| crystal | space group | method | remark | E − E(P-3m1) [meV per atom] |
|---|---|---|---|---|
| tetragonal Al2AuPd | P4/mmm | WC | doubtful: it includes the strain energy of another functional's geometry | -89.40 |
| MgTe | Fm-3m | MS-B86bl | doubtful: it includes the strain energy of another functional's geometry | 14.00 |
| TiCuB | R-3m | LAK | doubtful: it includes the strain energy of another functional's geometry | 13.82 |
| Zn2InSb2 | Fmm2 | sX-LDA | doubtful: it includes the strain energy of another functional's geometry | 73.40 |
| tetragonal NiO2 | I41/amd | GAM | doubtful: it includes the strain energy of another functional's geometry | 155.3 |
| Ti6In2O | Fm-3m | MS0 | doubtful: it includes the strain energy of another functional's geometry | 13.91 |
| PtAuPb2 | R-3m | DFT-HSE06 | doubtful: it includes the strain energy of another functional's geometry | 128.5 |
| monoclinic O8SrTiV2 | C2/m | DFT (LDA) | doubtful: it includes the strain energy of another functional's geometry | -9.10 |
| tetragonal CuMg2 | P4/mmm | PET-OMat-S (machine-learned potential) | - | -78.74 |